Calculated properties

r2SCAN ΔSCF run on amorphous In-Ga oxide (In:Ga = 1:2), In atom (neighbours O at 2.12, 2.15, 2.16 and 2.26 Å; H at 1.77 Å; nearest metal Ga at 2.99 Å; 1.77 Å from the defect) at interstitial H (charge -1; as H on metal; nearest metals In at 1.8 Å, Ga at 1.9 Å, Ga at 3.2 Å, In at 3.3 Å and Ga at 3.7 Å) (remark: not checked against measurements; a learned potential made the glass; usually not the lowest form at this charge; without the cell's charged background, about 0.2 eV higher per unit of positive charge) finished: ΔE_B(In 3d) with respect to the pristine-film In average = -0.36 eV
LAK ΔSCF on r2SCAN geometries run on amorphous InGaZnO_x (In/Ga/Zn molar ratio 1/1/2), In atom (with a share of the trapped electrons; neighbours O at 2.07, 2.10 and 2.30 Å; nearest metal In at 2.78 Å; 3.05 Å from the defect) at an O vacancy holding one H (charge -1; as H on metal; the missing O was bonded to 3 In and 1 Zn; nearest metals Zn at 1.9 Å, In at 2.2 Å, In at 2.6 Å, In at 3.1 Å and Zn at 3.7 Å) (remark: not checked against measurements; a learned potential made the glass; metals trap two of the electrons, and in HSE06 such forms are almost never as stable as charge +1; includes a lasting rearrangement of the glass; without the cell's charged background, about 0.2 eV higher per unit of positive charge) finished: ΔE_B(In 3d) with respect to the pristine-film In average = -0.08 eV
LAK ΔSCF on r2SCAN geometries run on amorphous In-Ga-Zn oxide (In:Ga:Zn = 4:1:1), In atom (neighbours O at 2.17, 2.21, 2.24, 2.25 and 2.26 Å; H at 1.85 Å; nearest metal Ga at 3.20 Å; 1.85 Å from the defect) at an O vacancy holding one H (charge -1; as H on metal; the missing O was bonded to 4 In; nearest metals Ga at 1.7 Å, In at 1.7 Å, In at 1.8 Å, In at 3.2 Å and Zn at 3.6 Å) (remark: not checked against measurements; a learned potential made the glass; it may ionize in a larger cell; metals trap two of the electrons, and in HSE06 such forms are almost never as stable as charge +1; without the cell's charged background, about 0.2 eV higher per unit of positive charge) finished: ΔE_B(In 3d) with respect to the pristine-film In average = -0.06 eV
r2SCAN ΔSCF run on amorphous InGaZnO_x (In/Ga/Zn molar ratio 2/1/1), In atom (with a share of the trapped electrons; neighbours O at 2.18, 2.27, 2.27, 2.30 and 2.37 Å; nearest metal In at 3.07 Å; 2.76 Å from the defect) at interstitial H (charge -1; as a hydroxyl; nearest metals Ga at 2.5 Å, Ga at 2.6 Å, In at 2.8 Å, Ga at 3.1 Å and Ga at 3.1 Å) (remark: not checked against measurements; a learned potential made the glass; it may ionize in a larger cell; metals trap two of the electrons, and in HSE06 such forms are almost never as stable as charge +1; includes a lasting rearrangement of the glass; without the cell's charged background, about 0.2 eV higher per unit of positive charge) finished: ΔE_B(In 3d) with respect to the pristine-film In average = -0.35 eV
r2SCAN ΔSCF run on amorphous InGaZnO4, In atom (with a share of the trapped electrons; neighbours O at 2.13, 2.16, 2.26, 2.34 and 2.47 Å; nearest metal In at 2.96 Å; 3.86 Å from the defect) at an O vacancy holding one H (charge -1; as H on metal; the missing O was bonded to 3 In; nearest metals In at 1.9 Å, In at 2.0 Å, In at 2.2 Å, Zn at 3.0 Å and In at 3.1 Å) (remark: not checked against measurements; a learned potential made the glass; it may ionize in a larger cell; metals trap two of the electrons, and in HSE06 such forms are almost never as stable as charge +1; without the cell's charged background, about 0.2 eV higher per unit of positive charge) finished: ΔE_B(In 3d) with respect to the pristine-film In average = -0.08 eV
LAK ΔSCF on r2SCAN geometries run on amorphous In-Zn oxide (In:Zn = 2:1), In atom (neighbours O at 2.02, 2.08, 2.16 and 2.18 Å; H at 1.85 Å; nearest metal In at 3.17 Å; 1.85 Å from the defect) at an O vacancy holding one H (charge -1; as H on metal; the missing O was bonded to 3 In; nearest metals In at 1.5 Å, In at 2.1 Å, In at 2.4 Å, Zn at 2.4 Å and In at 3.6 Å) (remark: not checked against measurements; a learned potential made the glass; it may ionize in a larger cell; metals trap two of the electrons, and in HSE06 such forms are almost never as stable as charge +1; includes a lasting rearrangement of the glass; without the cell's charged background, about 0.2 eV higher per unit of positive charge) finished: ΔE_B(In 3d) with respect to the pristine-film In average = -0.19 eV
HSE06 ΔSCF on r2SCAN geometries run on In-Zn-O in the amorphous phase (In:Zn at. ratio 1:3), In atom (with a share of the trapped electrons; neighbours O at 2.14, 2.17, 2.19 and 2.36 Å; nearest metal Zn at 2.94 Å; 1.86 Å from the defect) at an O vacancy (charge 0; the missing O was bonded to 1 In and 3 Zn; nearest metals Zn at 1.6 Å, Zn at 1.8 Å, In at 1.9 Å, Zn at 3.1 Å and Zn at 3.2 Å) (remark: not checked against measurements; a learned potential made the glass; it may ionize in a larger cell) finished: ΔE_B(In 3d) with respect to the pristine-film In average = -0.62 eV
LAK ΔSCF on r2SCAN geometries run on In-Zn-O in the amorphous phase (In:Zn at. ratio 1:1), In atom (with a share of the trapped electrons; neighbours O at 2.25, 2.26, 2.31, 2.33 and 2.50 Å; nearest metal Zn at 3.04 Å; 2.6 Å from the defect) at interstitial H (charge -1; as a hydroxyl; nearest metals In at 2.6 Å, Zn at 2.6 Å, In at 2.6 Å, Zn at 2.7 Å and In at 2.9 Å) (remark: not checked against measurements; a learned potential made the glass; it may ionize in a larger cell; metals trap two of the electrons, and in HSE06 such forms are almost never as stable as charge +1; without the cell's charged background, about 0.2 eV higher per unit of positive charge) finished: ΔE_B(In 3d) with respect to the pristine-film In average = -0.31 eV
r2SCAN ΔSCF run on amorphous InGaZnO_x (In/Ga/Zn molar ratio 3/1/1), In atom (with a share of the trapped electrons; neighbours O at 2.13, 2.13 and 2.49 Å; nearest metal In at 2.95 Å; 2.92 Å from the defect) at interstitial H (charge -1; as a hydroxyl; nearest metals In at 2.7 Å, In at 2.7 Å, In at 2.9 Å, In at 3.0 Å and Ga at 3.0 Å) (remark: not checked against measurements; a learned potential made the glass; metals trap two of the electrons, and in HSE06 such forms are almost never as stable as charge +1; without the cell's charged background, about 0.2 eV higher per unit of positive charge) finished: ΔE_B(In 3d) with respect to the pristine-film In average = -0.05 eV
r2SCAN ΔSCF run on In-Zn-O in the amorphous phase (In:Zn at. ratio 1:5), In atom (with a share of the trapped electrons; neighbours O at 2.09, 2.22, 2.23 and 2.31 Å; nearest metal In at 2.80 Å; 2.11 Å from the defect) at an O vacancy holding one H (charge -1; as H on metal; the missing O was bonded to 3 In; nearest metals In at 2.1 Å, In at 2.1 Å, In at 2.3 Å, In at 3.5 Å and Zn at 3.5 Å) (remark: not checked against measurements; a learned potential made the glass; it may ionize in a larger cell; metals trap two of the electrons, and in HSE06 such forms are almost never as stable as charge +1; without the cell's charged background, about 0.2 eV higher per unit of positive charge) finished: ΔE_B(In 3d) with respect to the pristine-film In average = -0.53 eV
r2SCAN ΔSCF on HSE06 geometries run on amorphous Al2O3 on an amorphous InGaZnO4 substrate, In atom (bonded to 6 O at 2.08 to 2.42 Å; 3.3 Å from the defect's centre; 4.4 Å into the amorphous InGaZnO4 from the interface) at a Ga vacancy with added 2 H (charge -1; 2.0 Å into the amorphous InGaZnO4 from the interface) in a stack (remark: atoms' shifts narrowly missed their lab check; one small model of the interface; includes a wider rearrangement of the stack; a lower structure may be missing) finished: In 3d core-level shift with respect to the mean binding energy in the interior of a-InGaZnO4 without the defect = -0.14 eV
LAK ΔSCF on r2SCAN geometries run on amorphous In2O3, In atom (neighbours O at 2.13, 2.14, 2.15, 2.17, 2.28 and 2.30 Å; nearest metal In at 3.13 Å), defect-free, quenched sample 1 (remark: not checked against measurements; a learned potential made the glass) finished: ΔE_B(In 3d) with respect to the pristine-film In average = -0.18 eV
LAK ΔSCF on r2SCAN geometries run on amorphous In-Ga-Zn oxide (In:Ga:Zn = 5:1:6), In atom (neighbours O at 2.08, 2.13, 2.16 and 2.20 Å; H at 1.85 Å; nearest metal Zn at 2.81 Å; 1.85 Å from the defect) at interstitial H (charge -1; as H on metal; nearest metals In at 1.9 Å, Zn at 1.9 Å, Zn at 3.0 Å, In at 3.1 Å and In at 3.3 Å) (remark: not checked against measurements; a learned potential made the glass; usually not the lowest form at this charge; without the cell's charged background, about 0.2 eV higher per unit of positive charge) finished: ΔE_B(In 3d) with respect to the pristine-film In average = -0.22 eV
LAK ΔSCF on r2SCAN geometries run on amorphous InGaZnO_x (In/Ga/Zn molar ratio 5/1/3), In atom (neighbours O at 2.11, 2.13, 2.15, 2.29, 2.31 and 2.36 Å; nearest metal Ga at 3.02 Å; 2.77 Å from the defect) at interstitial H (charge +1; as a hydroxyl; nearest metals Zn at 2.4 Å, In at 2.7 Å, Ga at 2.8 Å, In at 2.8 Å and Zn at 3.0 Å) (remark: not checked against measurements; a learned potential made the glass; without the cell's charged background, about 0.2 eV higher per unit of positive charge) finished: ΔE_B(In 3d) with respect to the pristine-film In average = 0.11 eV
r2SCAN ΔSCF run on amorphous InGaZnO_x (In/Ga/Zn molar ratio 4/2/3), In atom (with a share of the trapped electrons; neighbours O at 2.12, 2.15, 2.19, 2.36 and 2.42 Å; nearest metal Zn at 2.78 Å; 4.71 Å from the defect) at interstitial H (charge -1; as a hydroxyl; nearest metals Ga at 2.3 Å, Zn at 2.5 Å, Zn at 2.5 Å, Zn at 2.5 Å and Ga at 2.6 Å) (remark: not checked against measurements; a learned potential made the glass; it may ionize in a larger cell; metals trap two of the electrons, and in HSE06 such forms are almost never as stable as charge +1; without the cell's charged background, about 0.2 eV higher per unit of positive charge) finished: ΔE_B(In 3d) with respect to the pristine-film In average = -0.85 eV
r2SCAN ΔSCF run on amorphous InGaZnO_x (In/Ga/Zn molar ratio 3/2/1), In atom (with a share of the trapped electrons; neighbours O at 2.05, 2.10 and 2.24 Å; nearest metal Ga at 2.62 Å; 2.09 Å from the defect) at an O vacancy holding one H (charge -1; as H on metal; the missing O was bonded to 2 In, 1 Ga and 1 Zn; nearest metals Ga at 2.1 Å, In at 2.1 Å, Zn at 2.4 Å, In at 2.5 Å and In at 3.6 Å) (remark: not checked against measurements; a learned potential made the glass; metals trap two of the electrons, and in HSE06 such forms are almost never as stable as charge +1; includes a lasting rearrangement of the glass; without the cell's charged background, about 0.2 eV higher per unit of positive charge) finished: ΔE_B(In 3d) with respect to the pristine-film In average = -0.08 eV